HfCa₂O₄ [Pbam, No. 55] / r2SCAN / strongest Raman line: 643 cm-1 / strongest Raman line percent of area: 17 / strongest Raman line efficiency: 26 ×10⁻⁹ per cm per sr / total Raman efficiency: 150 ×10⁻⁹ per cm per sr / mean electronic permittivity: 3.74
Cr₄ZnCuSe₈ [F-43m, No. 216], 600 K / r2SCAN / frequency below which heat is carried (50%): 47 cm-1 / frequency below which heat is carried (90%): 107 cm-1
CoRu3 [P-6m2], at 600 K / r2SCAN (remark: metallic, and in good metals electrons carry most of the heat; by PBEsol, their part is 75 W/(m K) at 300 K; the lattice part leaves out scattering by electrons, so may be too high) / lattice thermal conductivity (a): 8.2 W/(m K) / lattice thermal conductivity (b): 8.2 W/(m K) / lattice thermal conductivity (c): 7.3 W/(m K)
ordered ZnGe₀.₅Si₀.₅N₂ [P2₁, No. 4], CB electrons / r²SCAN + SOC / Seebeck coefficient at 300 K (doping 1e+18 per cm³): -327 μV/K / Seebeck coefficient at 300 K (doping 1e+19 per cm³): -146 μV/K / Seebeck coefficient at 300 K (doping 1e+20 per cm³): -40 μV/K
Al₄GaAgS₈ [P-42m, No. 111], 300 K / r2SCAN / median free path (heat carriers): 17 nm / median speed (heat carriers): 2.1 km/s / median lifetime (heat carriers): 8.3 ps
SrGa2Se2S2 [Cccm], electrons / r²SCAN + SOC / Seebeck coefficient at 600 K (doping 1e+18 per cm³): -494 μV/K / Seebeck coefficient at 600 K (doping 1e+19 per cm³): -300 μV/K / Seebeck coefficient at 600 K (doping 1e+20 per cm³): -145 μV/K / Seebeck coefficient at 600 K (doping 1e+21 per cm³): -59 μV/K
FeCo₅S₈ [F-43m, No. 216], 600 K / r2SCAN / frequency below which heat is carried (50%): 75 cm-1 / frequency below which heat is carried (90%): 184 cm-1
PtCa₂O₄ [Cmmm, No. 65] / r2SCAN / rms displacement at 298 K (O, a): 0.080 Å / rms displacement at 298 K (O, b): 0.078 Å / rms displacement at 298 K (O, c): 0.072 Å
AlCuSeS [Cc, No. 9], 600 K / r2SCAN / cubic forces at classical thermal displacements percent of harmonic: 28 / four phonon percent of heat carrying phonons scattering: 20 / tunnelling percent of conductivity: 7
Ba₃B₂N₄ [P2₁2₁2₁, No. 19], 300 K / r2SCAN / frequency below which heat is carried in 100 nm grains (50%): 39 cm-1 / frequency below which heat is carried in 100 nm grains (90%): 109 cm-1
hexagonal HoO₃H₃, free holes / HSE06 / Seebeck coefficient at 600 K (doping 1e+18 per cm³): 634 μV/K / Seebeck coefficient at 600 K (doping 1e+19 per cm³): 437 μV/K / Seebeck coefficient at 600 K (doping 1e+20 per cm³): 248 μV/K / Seebeck coefficient at 600 K (doping 1e+21 per cm³): 115 μV/K
InPdAgO₄ [Imma, No. 74], 300 K / r2SCAN / median free path (heat carriers): 9.3 nm / median speed (heat carriers): 2.0 km/s / median lifetime (heat carriers): 5.7 ps
Cr₂MnNiO₆ [R3, No. 146], 300 K / r²SCAN+U / frequency below which heat is carried in 100 nm grains (50%): 134 cm-1 / frequency below which heat is carried in 100 nm grains (90%): 271 cm-1
NiGd₂BaO₅ [Immm, No. 71] / r²SCAN+U / isochoric specific heat at 298 K: 0.322 J/(g K)
ZnW2O6 [Cc] / r²SCAN+U and PBEsol+U / static dielectric constant: 32
VMgO₃ [Cmcm, No. 63] / r²SCAN+U / spontaneous polarisation: 0.0 μC/cm²
TiNiCa₂O₆ [R-3, No. 148], 300 K / r²SCAN+U / lattice thermal conductivity: 3.0 W/(m K) / isotopically pure lattice thermal conductivity: 3.0 W/(m K) / lattice thermal conductivity in 100 nm grains: 2.9 W/(m K) / lattice thermal diffusivity: 0.98 mm²/s / isochoric heat capacity: 3.04 MJ/(m³ K) / heat capacity weighted anharmonic linewidth percent of frequency: 4.4
AgSeO₄ [C2/c, No. 15] / r2SCAN / mean on site force constant (Ag): 187 N/m / mean on site force constant (Se): 835 N/m / mean on site force constant (O): 247 N/m
Ag2ZnSiSe4 [I-4] / r2SCAN (remark: signs depend on the cell's orientation) / Pockels coefficient (r41): -3.32 pm/V / Pockels coefficient (r63): -2.96 pm/V / Pockels coefficient (r51): 0.70 pm/V / Pockels coefficient (r13): 0.34 pm/V
Bi₃TeO₉B [P6₃, No. 173] / r2SCAN / largest longitudinal e: 1.49 C/m² / largest longitudinal d: 13.2 pC/N / largest shear d: 8.2 pC/N / size of hydrostatic d: 16.5 pC/N / largest longitudinal g: 31.9 mV m/N / largest thickness coupling k2: 5.4 %
V₃NbO₁₀ [P-4m2, No. 115] / r²SCAN and r²SCAN+rVV10 / refractive indices for light polarised (across c): 2.489 / refractive indices for light polarised (along c): 1.858
LuScO3 [P63/mmc], holes / r²SCAN + SOC / Seebeck coefficient at 300 K (doping 1e+18 per cm³): 579 μV/K / Seebeck coefficient at 300 K (doping 1e+19 per cm³): 384 μV/K / Seebeck coefficient at 300 K (doping 1e+20 per cm³): 214 μV/K / Seebeck coefficient at 300 K (doping 1e+21 per cm³): 109 μV/K
ZnRhY [Pnma, No. 62] / r2SCAN / root mean square Fermi speed: 0.47 ×10⁶ m/s / coupling weighted logarithmic mean phonon energy: 12 meV / coupling weighted root mean square phonon energy: 14 meV / lambda times mean square phonon energy: 82 meV² / phonon energy below which half of lambda lies: 13 meV / highest phonon energy: 25 meV
AlSbO4 [Cmmm], at 600 K / r2SCAN / lattice thermal conductivity: 19 W/(m K) / isotopically pure lattice thermal conductivity: 19 W/(m K) / lattice thermal conductivity in 100 nm grains: 13 W/(m K) / lattice thermal diffusivity: 5.1 mm²/s / isochoric heat capacity: 3.64 MJ/(m³ K) / heat capacity weighted anharmonic linewidth percent of frequency: 1.9
PdY₆Br₁₀ [P-1, No. 2], 300 K / r²SCAN+rVV10 / frequency below which heat is carried (50%): 23 cm-1 / frequency below which heat is carried (90%): 99 cm-1
SnCs₂F₆ [P-3m1, No. 164] / r2SCAN / electronic permittivity: 2.20 / ionic permittivity: 4.09 / refractive index: 1.48 / birefringence: 0.020 / reflectance below the gap: 0.038 / electronic polarisability: 11.9 Å³ per formula unit
PdNi₃Ti₂HfAs₄ [Pm, No. 6] / r2SCAN / mean phonon frequency: 184 cm-1 / Debye temperature of the mean phonon frequency: 352 K / widest phonon gap: 14 cm-1 / zero point energy: 34.2 meV/atom / isochoric specific heat at 298 K: 0.298 J/(g K)
Suzuki-type MgLi₆Br₈ [Fm-3m, No. 225], CB electrons / r²SCAN + SOC / Seebeck coefficient at 600 K (doping 1e+18 per cm³): -448 μV/K / Seebeck coefficient at 600 K (doping 1e+19 per cm³): -255 μV/K / Seebeck coefficient at 600 K (doping 1e+20 per cm³): -94 μV/K
NdTe₂ [P4/nmm, No. 129], CB electrons / r²SCAN + SOC (remark: The undoped crystal's own electrons and holes change the coefficient by 10 μV/K or more up to 10²⁰ per cm³ at 300 K, up to 10²¹ at 600 K and up to 10²¹ at 900 K, and the second set's often at heavier doping and lower temperature too. Those values, of which some even have their sign reversed, hang on the overlap, and on giving electrons and holes the same relaxation time. r2SCAN can close a real gap) / Seebeck coefficient at 600 K (doping 1e+18 per cm³): 1 μV/K / Seebeck coefficient at 600 K (doping 1e+19 per cm³): 1 μV/K / Seebeck coefficient at 600 K (doping 1e+20 per cm³): 2 μV/K / Seebeck coefficient at 600 K (doping 1e+21 per cm³): 0 μV/K
Mg₃Si₄O₁₂ [Cc, No. 9] / r²SCAN+rVV10 and r²SCAN (remark: signs depend on the cell's orientation) / piezoelectric stress coefficient (e31): 0.01 C/m² / piezoelectric stress coefficient (e32): 0.00 C/m² / piezoelectric stress coefficient (e33): 0.01 C/m² / piezoelectric stress coefficient (e35): 0.01 C/m²
NaCl-type YAs, CB electrons / HSE06 + SOC / Seebeck coefficient at 600 K (doping 1e+18 per cm³): -21 μV/K / Seebeck coefficient at 600 K (doping 1e+19 per cm³): -22 μV/K / Seebeck coefficient at 600 K (doping 1e+20 per cm³): -25 μV/K / Seebeck coefficient at 600 K (doping 1e+21 per cm³): -30 μV/K
LaMg2NbN4 [Pmn21] / r2SCAN / highest phonon frequency: 823 cm-1 / highest longitudinal phonon frequency at gamma: 823 cm-1 / mean phonon frequency: 368 cm-1 / Debye temperature of the mean phonon frequency: 707 K / widest phonon gap: 38 cm-1 / zero point energy: 68.5 meV/atom